Computed values

formula	symmetry	method	remark	result	experiment
ScCo₃B₂	P6/mmm	DFT-r2SCAN	-	largest local moment 0.54 μ_B; net magnetization 0.05 T; absolute value of the spin polarization at E_F 3 %	-
Na2UF6	Immm	DFT-r2SCAN	-	largest local moment 1.67 μ_B; net magnetization 0.00 T; magnetic energy difference ΔE = E_other − E_FM (lowest-energy other order) -2 meV per magnetic atom	-
AgRuF₇	Imma	r²SCAN+rVV10	-	largest local moment 1.55 μ_B; net magnetization 0.00 T	-
Cr₂PtZn	P4/mmm	DFT-PBE	-	largest local moment 2.78 μ_B; net magnetization 0.00 T; absolute value of the spin polarization at E_F 0.0 %; magnetic energy difference ΔE = E_other − E_FM (lowest-energy other order) -449 meV per magnetic atom	-
Na₂CuFe₃O₈	Pm	DFT-r2SCAN	the magnetic order is undecided	largest local moment 3.79 μ_B; net magnetization 0.00 T; magnetic energy difference ΔE = E_other − E_FM (lowest-energy other order) -56 meV per magnetic atom	-
Mn₂VO₄	Cm	DFT-r2SCAN	-	largest local moment 3.99 μ_B; net magnetization 0.00 T; absolute value of the spin polarization at E_F 0.0 %	-
MnIr₃	P6₃/mmc	DFT-r2SCAN	-	largest local moment 3.32 μ_B; net magnetization 0.00 T; absolute value of the spin polarization at E_F 0.0 %; magnetic energy difference ΔE = E_other − E_FM (lowest-energy other order) -98 meV per magnetic atom	-
PdTiF₆	R3̄	DFT-HSE06	-	largest local moment 1.51 μ_B; net magnetization 0.00 T; magnetic energy difference ΔE = E_other − E_FM (lowest-energy other order) -7 meV per magnetic atom	-
CrF₃	P6₃22	r²SCAN+U	-	largest local moment 2.40 μ_B; net magnetization 0.00 T; magnetic energy difference ΔE = E_other − E_FM (lowest-energy other order) -15 meV per magnetic atom	CrF3 (rhombohedral VF3 type, R-3c): ordered moment = 3 μB (for Cr, neutron diffraction)
CuVO(PO4)	Cc	r²SCAN+rVV10	-	largest local moment 1.10 μ_B; net magnetization 0.13 T; magnetic energy difference ΔE = E_other − E_FM (lowest-energy other order) 19.7 meV per magnetic atom	-
K2NiFeO4	I-4	r²SCAN+U	-	largest local moment 3.64 μ_B; net magnetization 0.19 T; magnetic energy difference ΔE = E_other − E_FM (lowest-energy other order) -294 meV per magnetic atom	-
MnTcO₃	P1̄	r²SCAN+U	-	largest local moment 4.04 μ_B; net magnetization 0.00 T; magnetic energy difference ΔE = E_other − E_FM (lowest-energy other order) -116 meV per magnetic atom	-
Mn₃O₂F₆	C2/m	r²SCAN+U	-	largest local moment 3.32 μ_B; net magnetization 0.00 T; magnetic energy difference ΔE = E_other − E_FM (lowest-energy other order) -9 meV per magnetic atom	-
Gd₄AuO₄N	P3̄m1	DFT-r2SCAN	-	largest local moment 6.88 μ_B; net magnetization 0.00 T; magnetic energy difference ΔE = E_other − E_FM (lowest-energy other order) -3 meV per magnetic atom	-
Tl₃CoCl₅	I4/mcm	r²SCAN+U+rVV10	-	largest local moment 2.57 μ_B; net magnetization 0.00 T; magnetic energy difference ΔE = E_other − E_FM (lowest-energy other order) -1 meV per magnetic atom	-
NaGd₄As₃S₂	R3̄m	r²SCAN+rVV10	the magnetic order is undecided	largest local moment 7.03 μ_B; net magnetization 0.67 T; absolute value of the spin polarization at E_F 60 %; magnetic energy difference ΔE = E_other − E_FM (lowest-energy other order) -3 meV per magnetic atom	-